Calculated properties

Aurivillius-phase strontium bismuth tantalum oxide (space group Cmc21), F interstitial; DD-RSH-CAM (remark: the guest may have taken a host atom's site; this charge state isn't settled); minimum F–Ta interatomic distance in charge state +5: 1.98 Å; minimum F–Ta interatomic distance in charge state +4: 1.96 Å; minimum F–Ta interatomic distance in charge state +1: 2.15 Å
CNTi2 (space group I41/amd), Fe interstitial, ordered alloy; r2SCAN; net Bader charge of iron: 0.49 e; Fe site moment, m(Fe): 1.50 μ_B; defect relaxation volume: 17.3 Å3; d_min(Fe-C): 1.91 Å; d_min(Fe-N): 1.91 Å; d_min(Fe-Ti): 2.17 Å
amorphous SrTiO3, reaction Ti-O + H2 → Ti-H + H-O of one molecule with one Ti-O bond, at one 1.84 Å bond picked for a low product, with the attacked Ti bonded to 5 O, and the leaving O to 1 Ti and 4 Sr at angles of 89°, 95°, 105° and 159° to the bond, in the product; r²SCAN+rVV10 (remark: a learned potential made the glass; other bonds change too; reducing the cations instead may be far more favourable; the attacked bond doesn't fully break); partial charge of the attacked titanium from Bader analysis: 2.23 e; Bader charge of the leaving oxygen: -1.37 e; q_Bader(attacking H of the molecule): -0.66 e; Bader charge q(H) of the transferred atom: 0.59 e
platinum cobaltate (space group R-3m), cleavage along the (0001) plane, delafossite, cut between planes 2.00 Å apart, O-terminated on one side and Pt-terminated on the other; RPBE on rescaled r²SCAN geometries (remark: not checked against measurements); relaxed work of separation W_sep in the 1×1 surface cell (both surfaces combined): 3.03 J m⁻²; sum of the unrelaxed surface energies of the two cleavage faces (γ1 + γ2): 3.28 J m⁻²; maximum traction under rigid separation (estimated at the r2SCAN peak-traction opening): 33.0 GPa
initially bare rutile SnO2(110), after replacing 0.8 O per nm² by S, 1.29 nm² cell; r²SCAN+rVV10 (remark: sensitive to the slab's thickness); E_vac(modified) − E_vac(unmodified), each relative to the potential deep in the slab: 0.02 eV
rutile TiO2 (space group P42/mnm), vacancy of O, net spin 1 μB at charge +1 and 2 μB at charge 0; HSE06 (remark: depends on the cell's size; the host also self-traps holes; from an extrapolated curve; such barriers missed their lab check, and real ones can be far lower); classical thermal barrier for hole capture from the 1D configuration-coordinate model, starting charge state 0: 1.49 eV; ΔEb for h⁺ capture (Marcus), initial charge state 0: 1.47 eV
monoclinic gallium sesquioxide, Cl–Mg defect pair (Cl_{O}–Mg_{Ga}), charge 0, on the Ga site with 6 O at 1.94 to 2.07 Å and the O site with 3 Ga at 1.84 to 1.94 Å, atom: Ga with 3 O at 1.80 to 1.82 Å and 1 Cl at 2.24 Å, 2.2 Å from the defect; r2SCAN; ground-state partial charge on gallium from Bader analysis: 1.86 e; Δq_Bader(Ga) relative to the pristine bulk: -0.05 e
a-InGaZnO (In:Ga:Zn = 5:1:6), O atom (bonded to 4 In; 3.17 Å from the defect) at an O vacancy (charge 0; the missing O was bonded to 2 In and 2 Zn; nearest metals In at 1.7 Å, Zn at 1.7 Å, In at 2.4 Å, Zn at 2.7 Å and Zn at 3.1 Å); LAK on r²SCAN geometries (remark: such values missed their lab check; a learned potential made the glass); ¹⁷O quadrupole coupling constant (C_Q): -3.09 MHz